Within HSE06, a 2D form of Pb2FeC6N6 in P-3 (2-layer-thick film) is found to have an ionization energy of 5.21 eV.
ScAsS4 in P-1 was studied in r2SCAN+D3(BJ), where its formation energy equals -0.97 eV per atom.
A neutral vacant Cu site (Va_Cu) in CuPt5 in P4/mmm (simulation box of 24 atoms) was studied in r2SCAN, where its mean outward shift of the defect site's first shell of neighbours equals -0.028 Å and its largest shift of a host atom equals 0.043 Å.
Within rVV10, BiAsSe3 in R3m is found to have a bulk modulus of 41 GPa.
6H-BaRuO3 in P63/mmc was studied in LDA, where its density of states within about 0.4 eV of the Fermi level equals 0.663 states/eV per atom.
BiSc2Se in R-3m was studied in r2SCAN, where its density of states within about 0.4 eV of the Fermi level equals 0.492 states/eV per atom.
Within r2SCAN+SOC, the (100) face of AlGa3Ca in I4mm (8.6 Å slab) is found to have a work function of 4.03 eV.
Within HSE06, a neutral vacant Ba site (Va_Ba) in AgBaI3 in C2/m (simulation box of 30 atoms) (remark: doubtful: the moment doesn't fit the electron count, so bands are partly filled on this k-mesh) is found to have a calculated widest gap near the Fermi level of 2.980 eV, a calculated gap between filled and empty levels of 0.000 eV, a net spin moment of the cell of 0.973 μB and a largest spin moment on one atom of 0.287 μB.